Computed values

Crystal  System  Theory  Remark  Result
reaction Ru(dmbd)(CO)3* → Ru(dmbd)(CO)2* + CO* on Al-terminated RuAl(100) precovered with 1.2 dmbd per nm²  1.61 nm² cell, dmbd: 2,3-dimethylbutadiene  harmonic transition-state theory on rev-vdW-DF2  this method missed its lab check on clean surfaces' barriers; the barrier may be far too high, as the path may not begin at the reactant's lowest pose; the saddle has no imaginary mode on a rigid slab; any barrier to entering the layer is left out; may be too fast, as any rise to the separated fragments isn't counted  decadic logarithm of the reactive sticking coefficient at 300 °C in the absence of blocking by the layer -4.1
reaction Ru(tmm)(CO)3* → Ru(tmm)(CO)2* + CO* on Ru(10-15) precovered with 8.9 O per nm²  1.69 nm² cell, tmm: trimethylenemethane  harmonic transition-state theory on rev-vdW-DF2  this method missed its lab check on clean surfaces' barriers; the layer has a lower arrangement that the search missed; the barrier may be far too high, as the path may not begin at the reactant's lowest pose; the layer rearranges into a higher form than its reference, and a lower one may exist; the search may have missed a lower arrangement of the layer; may be too fast, as any rise to the separated fragments isn't counted  decadic logarithm of the reactive sticking coefficient at 300 °C in the absence of blocking by the layer 0.0
reaction IrCp(CO)2* → Ir(cyclo[CCHCHCHCH])(CO)2* + H* on Ir(211) precovered with 7.7 O per nm²  1.82 nm² of surface per periodic cell  harmonic transition-state theory on optB88-vdW//rev-vdW-DF2  the same calculation in rev-vdW-DF2 missed its lab check on clean surfaces' barriers; may be too fast, as any rise to the separated fragments isn't counted; further bonds break past the saddle  decadic logarithm of the reactive sticking coefficient at 300 °C in the absence of blocking by the layer 0.0
dissociation of adsorbed H2O into adsorbed OH and adsorbed H on the Si-terminated (011) surface of PtSi (b < a < c setting) precovered with 7.6 O per nm²  1.58 nm² of surface per periodic cell  harmonic transition-state theory on RPBE//rev-vdW-DF2  the layer has a lower arrangement that the search missed; the surface itself rearranges; counts from the reactant's rearranged layer; may include a further rebuilding of the surface; any barrier to entering the layer is left out; may be too fast, as any rise to the separated fragments isn't counted  decadic logarithm of the reactive sticking coefficient at 300 °C in the absence of blocking by the layer -5.2
dissociation of adsorbed MoCl4 into adsorbed MoCl3 and Cl on Si-precovered Mo(321) (5.4 Si atoms per nm²)  1.11 nm² of surface per periodic cell  harmonic transition-state theory on optB88-vdW//rev-vdW-DF2  the same calculation in rev-vdW-DF2 missed its lab check on clean surfaces' barriers; may be too fast, as any rise to the separated fragments isn't counted  log10 γ at 300 °C, γ = reaction probability per gas-surface collision 0.0
reaction AlI3* → AlI2* + I* on Al-terminated θ-CuAl2(001) precovered with 2.2 acac per nm²  1.83 nm² cell, acac: acetylacetonate  harmonic transition-state theory on r²SCAN+rVV10//rev-vdW-DF2  the same calculation in rev-vdW-DF2 missed its lab check on clean surfaces' barriers; the layer has a lower arrangement that the search missed; the surface itself rearranges; the layer rearranges into a higher form than its reference, and a lower one may exist; may be too fast, as any rise to the separated fragments isn't counted  decadic logarithm of the reactive sticking coefficient at 300 °C in the absence of blocking by the layer 0.0
CH3OH(ads) → CH2OH(ads) + H(ads) on MeCp-covered Rh(211) (1.7 MeCp/nm²)  1.78 nm² of surface per periodic cell  harmonic transition-state theory on optB88-vdW//rev-vdW-DF2  the same calculation in rev-vdW-DF2 missed its lab check on clean surfaces' barriers; the layer has a lower arrangement that the search missed; any barrier to entering the layer is left out  decadic logarithm of the reactive sticking coefficient at 300 °C in the absence of blocking by the layer -1.7
Si3H8* → SiH3SiH2* + SiH3* on silicon-terminated C54-TiSi2(111) with 3.7 preadsorbed N(CH3)2/nm²  1.36 nm² of surface per periodic cell  harmonic transition-state theory on RPBE//rev-vdW-DF2  the layer rearranges into a higher form than its reference, and a lower one may exist; a lower path, on which other bonds change too, may exist; any barrier to entering the layer is left out  decadic logarithm of the reactive sticking coefficient at 300 °C in the absence of blocking by the layer -28.9
SiH2Cl2* → SiH2Cl* + Cl* on NiSi2(111), Si-terminated, 5.2 CH2CHCH2 nm⁻² precoverage  1.15 nm² of surface per periodic cell  harmonic transition-state theory on rev-vdW-DF2  this method missed its lab check on clean surfaces' barriers; the layer has a lower arrangement that the search missed; the surface itself rearranges; the layer rearranges into a higher form than its reference, and a lower one may exist; the search may have missed a lower arrangement of the layer; the barrier may be too low, as DFT didn't follow the whole path  decadic logarithm of the reactive sticking coefficient at 300 °C in the absence of blocking by the layer -13.7
reaction AlH3(N(CH3)3)* → AlH2(N(CH3)3)* + H* on Al-terminated γ-TiAl(110) precovered with 3.7 N(CH3)2 per nm²  1.37 nm² of surface per periodic cell  harmonic transition-state theory on optB88-vdW//rev-vdW-DF2  the same calculation in rev-vdW-DF2 missed its lab check on clean surfaces' barriers; the layer rearranges into a higher form than its reference, and a lower one may exist; may be too fast, as any rise to the separated fragments isn't counted  decadic logarithm of the reactive sticking coefficient at 300 °C in the absence of blocking by the layer 0.0
SiH3CH3* → SiH2CH3* + H* on NbSi2(10-12), Si-terminated, 3.9 N(CH3)2 nm⁻² precoverage  1.53 nm² of surface per periodic cell  harmonic transition-state theory on optB88-vdW//rev-vdW-DF2  the same calculation in rev-vdW-DF2 missed its lab check on clean surfaces' barriers; the layer rearranges into a higher form than its reference, and a lower one may exist; any barrier to entering the layer is left out  decadic logarithm of the reactive sticking coefficient at 300 °C in the absence of blocking by the layer -4.3
elementary step MoCl4* → MoCl3* + Cl* on the Cl-precovered (7.4 per nm²) Si-terminated Mo3Si(110) surface  1.35 nm² of surface per periodic cell  harmonic transition-state theory on optB88-vdW//rev-vdW-DF2  the same calculation in rev-vdW-DF2 missed its lab check on clean surfaces' barriers; the layer rearranges into a higher form than its reference, and a lower one may exist; any barrier to entering the layer is left out; may be too fast, as any rise to the separated fragments isn't counted  decadic logarithm of the reactive sticking coefficient at 300 °C in the absence of blocking by the layer -5.9
SiHCl3* → SiHCl2* + Cl* on Co/Si-terminated CoSi(100) with 8.5 Cl per nm² already adsorbed  1.17 nm² of surface per periodic cell  harmonic transition-state theory on RPBE//rev-vdW-DF2  the saddle has no imaginary mode on a rigid slab; the layer rearranges into a higher form than its reference, and a lower one may exist; any barrier to entering the layer is left out  decadic logarithm of the reactive sticking coefficient at 300 °C in the absence of blocking by the layer -45.3
elementary step SiH4* → SiH3* + H* on the Cl-precovered (8.8 per nm²) Si-terminated RhSi(011) surface of MnP type, axes b < a < c  1.58 nm² of surface per periodic cell  harmonic transition-state theory on optB88-vdW//rev-vdW-DF2  the same calculation in rev-vdW-DF2 missed its lab check on clean surfaces' barriers; any barrier to entering the layer is left out; the saddle is mainly another motion than the bond's breaking  decadic logarithm of the reactive sticking coefficient at 300 °C in the absence of blocking by the layer -5.0
elementary step TiF4* → TiF3* + F* on the F-precovered (15.0 per nm²) Al-terminated Al3Ti(110) surface  1.4 nm² of surface per periodic cell  harmonic transition-state theory on RPBE//rev-vdW-DF2  the layer has a lower arrangement that the search missed; the surface itself rearranges; the layer rearranges into a higher form than its reference, and a lower one may exist; may include a further rebuilding of the surface; a lower path, on which other bonds change too, may exist; only an estimate, as no saddle converged; may be too fast, as any rise to the separated fragments isn't counted  decadic logarithm of the reactive sticking coefficient at 300 °C in the absence of blocking by the layer -34.9
Si3H8* → SiH3SiH2SiH2* + H* on TaSi2(10-12), Si-terminated, 7.9 CH3O nm⁻² precoverage  1.53 nm² of surface per periodic cell  harmonic transition-state theory on RPBE//rev-vdW-DF2  the layer has a lower arrangement that the search missed; the surface itself rearranges; counts from the reactant's rearranged layer; the top may be too high, as its layer is in a higher form than the reactant's; the search may have missed a lower arrangement of the layer; may include a further rebuilding of the surface; getting through the layer probably has a higher barrier  decadic logarithm of the reactive sticking coefficient at 300 °C in the absence of blocking by the layer -28.3
SiH3CH3* → CH3* + SiH3* on tetragonal MoSi2(112) (Si-terminated) with 9.7 CO/nm² preadsorbed  1.24 nm² of surface per periodic cell  harmonic transition-state theory on RPBE//rev-vdW-DF2  the layer has a lower arrangement that the search missed; the barrier may be too high, as the path starts above the reactants' lowest state; the surface itself rearranges; counts from the reactant's rearranged layer; the top may be too high, as its layer is in a higher form than the reactant's; may include a further rebuilding of the surface; only an estimate, as no saddle converged  decadic logarithm of the reactive sticking coefficient at 300 °C in the absence of blocking by the layer -32.3
NiCl2(ads) → NiCl(ads) + Cl(ads) on Ni-terminated δ-Ni2Si(100) (axes b < a < c), Si-precovered at 13.4 nm⁻²  1.05 nm² of surface per periodic cell  harmonic transition-state theory on optB88-vdW//rev-vdW-DF2  the same calculation in rev-vdW-DF2 missed its lab check on clean surfaces' barriers; the saddle is mainly another motion than the bond's breaking  log10 γ at 300 °C, γ = reaction probability per gas-surface collision 0.0
surface reaction IrCl(CO)3(ads) → Ir(CO)3(ads) + Cl(ads) on Al/Ir-terminated IrAl(110) initially covered with C2H5 at 3.9 per nm²  1.02 nm² of surface per periodic cell  harmonic transition-state theory on r²SCAN+rVV10//rev-vdW-DF2  the same calculation in rev-vdW-DF2 missed its lab check on clean surfaces' barriers; the saddle has no imaginary mode on a rigid slab; any barrier to entering the layer is left out; may be too fast, as any rise to the separated fragments isn't counted  decadic logarithm of the reactive sticking coefficient at 300 °C in the absence of blocking by the layer 0.0
the reaction HCl* → Cl* + H* on Al-terminated Al3Ta(110) precovered with 9.3 C per nm²  1.4 nm² cell  harmonic transition-state theory on r²SCAN+rVV10//rev-vdW-DF2  the same calculation in rev-vdW-DF2 missed its lab check on clean surfaces' barriers; the layer has a lower arrangement that the search missed; the barrier may be far too high, as the path may not begin at the reactant's lowest pose; the surface itself rearranges; the layer rearranges into a higher form than its reference, and a lower one may exist; the search may have missed a lower arrangement of the layer; may include a further rebuilding of the surface; any barrier to entering the layer is left out  decadic logarithm of the reactive sticking coefficient at 300 °C in the absence of blocking by the layer -1.0
surface reaction SiHCl3(ads) → SiHCl2(ads) + Cl(ads) on Ni/Si-terminated NiSi(111) initially covered with CH2CHCH2 at 1.7 per nm²  1.16 nm² of surface per periodic cell  harmonic transition-state theory on r²SCAN+rVV10//rev-vdW-DF2  the same calculation in rev-vdW-DF2 missed its lab check on clean surfaces' barriers; any barrier to entering the layer is left out; the saddle is mainly another motion than the bond's breaking  decadic logarithm of the reactive sticking coefficient at 300 °C in the absence of blocking by the layer -1.8